Simulation summary

Q: What does r2SCAN give for Dy4CrMn3BeB15 (space group Pm)?
A: The mass density is 7.29 g/cm3, the signed distance to the hull of all other phases (positive above) is 18 meV atom⁻¹ and the electronic DOS g(EF) is 0.23 per eV per atom.

Task: estimate the r2SCAN with independent particles and HSE06's gap, where absorption reaches 1 per μm result for NaAsP2O7 (space group P1) (gap: HSE06, wavelength: 589, thickness: 500) (remark: by direct transitions alone, 0.10 eV above the indirect gap).
Answer: absorption onset (α = 1 μm⁻¹) 5.99 eV

Q: What does r2SCAN give for LiNi2O4 (space group Fd-3m)?
A: The calculated band-gap energy is 0.00 eV.

Q: What does r2SCAN give for the (11-20) surface of ErHgSn (space group P63/mmc)?
A: The vacuum work function is 4.47 eV.

Q: What does r2SCAN+rVV10 give for Tl4BaTe7 (space group P4/mbm)?
A: The mass density is 7.68 g/cm3 and the cohesive energy per atom is 2.97 eV per atom.

Q: What does r2SCAN give for Li3CaSbO5 (space group P-1)?
A: The calculated band-gap energy is 4.06 eV.

Q: What does r2SCAN give for Mg4B2O3 (space group P-3m1)?
A: The V/N is 9.4 Å3/atom.

Task: estimate the r2SCAN+D3 result for the nitrosyl fluoroborate(211) surface (space group P212121).
Answer: γ_surf 0.22 J/m^2